Calculated properties

DFT-r2SCAN run on substitutionally H-doped Zn2SnO4 (P4122) (6.25% of O sites, 3.1×10²¹ cm⁻³), periodic array of neutral dopants, site beside 3 Zn and 1 Sn, at the undoped r2SCAN lattice, site symmetry 1 (remark: not checked against measurements) finished: fractional change in the c lattice constant if the supercell were relaxed = 1.079 %, lattice strain ε_⊥c for an unconstrained cell = 0.115 %, (Δa/a)/N_dopant = 1.41 Å³, calculated E_g(strained) − E_g(unstrained) for the dopant-induced lattice strain alone = -0.074 eV
DFT-r2SCAN run on Zn2SnO4 (P4122) with In on 3.12% of the Zn sites (7.7×10²⁰ cm⁻³), periodic array of neutral dopants, site beside 6 O, at the undoped r2SCAN lattice, site symmetry 2 (remark: not checked against measurements; another form is close in energy, and other methods may prefer it) finished: fractional change in the c lattice constant if the supercell were relaxed = 0.324 %, lattice strain ε_⊥c for an unconstrained cell = 0.295 %, (Δa/a)/N_dopant = 3.95 Å³, calculated E_g(strained) − E_g(unstrained) for the dopant-induced lattice strain alone = -0.038 eV